DFT results

At the r²SCAN level, MnNi$_{7}$Bi$_{2}$As$_{2}$ (I4/mmm) shows a d$_{NN}$(Ni–As) of 2.29 Å, a d$_{NN}$(Mn–Ni) of 2.52 Å, a NN Ni–Ni separation of 2.52 Å and a d$_{NN}$(Ni–Bi) of 2.63 Å.
According to r²SCAN, ScAu$_{2}$In$_{2}$ (Pmmn) has an ω$_{p}$ of 4.17 eV, a square root of the mean-square Fermi velocity of 7.69 ×10⁵ m/s, a resistivity–mean free path product (ρλ) of 23.4 ×10⁻¹⁶ Ω m², a ħω_p,min of 2.02 eV, a maximum plasma frequency of 5.19 eV and a ρλ along the most favorable axis of 15.5 ×10⁻¹⁶ Ω m².
According to r²SCAN, Er2Ni3B6 (Cmmm) has a NN B–B separation of 1.73 Å, a d$_{NN}$(Ni–B) of 2.11 Å and a d$_{NN}$(Er–B) of 2.71 Å.
At the r²SCAN level, Sr$_{2}$Pt$_{4}$Ga$_{3}$Sb (P-4m2) shows an unscreened free-carrier plasma energy ħω_p of 4.26 eV, a minimum unscreened plasma energy over polarizations of 2.47 eV, an energy of the lowest plasmon mode of 12.58 eV, a −ε$_{1}$/ε$_{2}$ at 633 nm of 0.64, a solar absorptivity of the opaque material of 36 % and a luminous transmittance T$_{lum}$ for a 10 nm thin film of 31 %.
At the r²SCAN level, Ni$_{2}$Pt$_{6}$Sn (C2/m) shows a maximum spin moment within an atomic sphere of 0.93 μB.
According to r2SCAN+rVV10, Ba$_{2}$Rh$_{3}$PdBi$_{4}$ (P-4m2) has an average Bader charge of Ba of 1.27 e, an average Bader charge of Rh of -0.71 e, an average Bader charge of Pd of -0.53 e and an average Bader charge of Bi of 0.03 e.
According to r2SCAN+U, ZnCrTi(PO4)3 (R3c) has a d$_{NN}$(P–O) of 1.50 Å, a d$_{NN}$(Ti–O) of 1.87 Å, a d$_{NN}$(Cr–O) of 1.92 Å and a d$_{NN}$(Zn–O) of 2.13 Å.
At the r²SCAN level, Zr$_{2}$ON$_{2}$ (P1) shows a hole mass 8° off [11−1] of 1.7 m_0, a hole mass 2° off [1−10] of 3.1 m_0 and a hole effective mass at 17 degrees from the direction perpendicular to the ab plane of 5.1 m_0.
According to HSE, RbCr(CO$_{3}$)$_{2}$ (R-3) has a computed E$_{gap}$ of 4.69 eV.
At the r²SCAN level, Ho$_{2}$Cu$_{2}$O$_{2}$SeS (P4mm) shows an E(VB) − E(VB−1) of 0.00 eV.
According to HSE, NaPb$_{2}$MnCl$_{8}$ (P2/m) has a computed E$_{gap}$ of 0.00 eV.
According to r²SCAN, ScCoIrIn (F-43m) has a relative change in magnetic moment per unit volumetric strain, (dM/M)/(dV/V) of 1.61 and a bulk modulus (K) of 144 GPa.
According to r²SCAN, strontium metatantalate (P4/mmm) has a Ta quadrupolar coupling magnitude of 104 MHz and a highest ν$_{NQR}$(Ta) of 22.4 MHz.
At the r2SCAN with spin–orbit coupling level, Ca(BF4)2 (R-3) shows a spin splitting ΔE$_{VB}$ of 0.00 meV, a valence-band spin-splitting strength α$_{v}$ of 0.00 eV Å, a conduction-band spin splitting of 0.00 meV and a conduction-band spin-splitting constant α of 0.00 eV Å.
According to r²SCAN, FeRhPd$_{2}$ (P4mm) has a Fe 3d orbital occupancy per atom of 6.4, a DOS-weighted average of E − E$_{F}$ over occupied Fe 3d states of -3.69 eV, a Rh 4d orbital occupancy per atom of 8.3, a DOS-weighted average of E − E$_{F}$ over occupied Rh 4d states of -2.61 eV, a Pd 4d orbital occupancy per atom of 9.3 and a DOS-weighted average of E − E$_{F}$ over occupied Pd 4d states of -2.74 eV.
At the r²SCAN level, CsK$_{3}$Au$_{4}$ (R-3m) shows a m$_{h}$* (ab plane) of 0.18 m_0 and a hole effective mass along the c axis of 0.17 m_0.
At the HSE level, YbTaF$_{7}$ (P2$_{1}$/m) shows a computed E$_{gap}$ of 1.55 eV.
At the r²SCAN level, ZnGa$_{6}$Al (C2/m) shows a L* (CIELAB colour) of 94, an a* (CIELAB colour) of 1, a b* (CIELAB color) of -1 and a C* value in CIELAB color space of 1.
According to r²SCAN, Ni4As3SeS4 (R3) has an ω$_{p}$ of 1.80 eV, a square root of the mean-square Fermi velocity of 2.52 ×10⁵ m/s, a resistivity–mean free path product (ρλ) of 41.4 ×10⁻¹⁶ Ω m², a ħω_p,min of 1.67 eV, a maximum plasma frequency of 2.02 eV and a ρλ along the most favorable axis of 34.5 ×10⁻¹⁶ Ω m².
At the r²SCAN level, Pd2B (Pnnm) shows an electric field gradient (EFG) V$_{zz}$ at boron nuclei of -0.35 ×10²¹ V/m², a quadrupole asymmetry parameter for boron of 0.68, a B quadrupolar coupling magnitude of 0.341 MHz and a highest ν$_{NQR}$(B) of 0.183 MHz.
At the r2SCAN shifted to the HSE06 gap with spin–orbit coupling level, BaPb$_{2}$(CO$_{3}$)$_{2}$F$_{2}$ (R-3m) shows a n(E ⊥ c) at 589 nm of 2.05 and a refractive index n$_{c}$ at 589 nm of 1.83.
According to r2SCAN+U, BaMnSnF6 (P3) has an elastic modulus c$_{11}$ of 88.7 GPa, an elastic modulus c$_{12}$ of 42.8 GPa, an elastic modulus c$_{13}$ of 34.8 GPa, an elastic modulus c$_{33}$ of 61.5 GPa, an elastic modulus c$_{44}$ of 25.2 GPa and an elastic modulus c$_{14}$ of 1.6 GPa.
At the r²SCAN level, V5MoFe2 (I4/mmm) shows a m(Mo) of 0.43 μB and a m(Fe) of 2.20 μB.
At the r²SCAN level, GdCo$_{9}$Si$_{4}$ (I4/mcm) shows a density of states at the Fermi level of 0.36 per eV per atom.